We ran a dielectric-dependent hybrid with spin–orbit coupling on the La$_{x}$Y$_{1-x}$AlO$_{3}$ (x = 0.5)/LaAl$_{x}$Sc$_{1-x}$O$_{3}$ (x = 0.75) interface (substrate: LaAl$_{0.75}$Sc$_{0.25}$O$_{3}$(001)) and found that its band offset VBM(La$_{0.5}$Y$_{0.5}$AlO$_{3}$) − VBM(LaAl$_{0.75}$Sc$_{0.25}$O$_{3}$) is -0.139 eV, its calculated band gap E$_{g}$ of La$_{0.5}$Y$_{0.5}$AlO$_{3}$ is 6.538 eV and its calculated band gap E$_{g}$ of LaAl$_{0.75}$Sc$_{0.25}$O$_{3}$ is 5.934 eV.

When the InP/Cd$_{x}$Mg$_{1-x}$Se (x = 0.4375) interface (substrate: InP(110)) is calculated with HSE06 with spin–orbit coupling, the band offset VBM(InP) − VBM(Cd$_{0.4375}$Mg$_{0.5625}$Se) is 0.817 eV, the calculated band gap E$_{g}$ of InP is 1.384 eV and the calculated band gap E$_{g}$ of Cd$_{0.4375}$Mg$_{0.5625}$Se is 2.458 eV.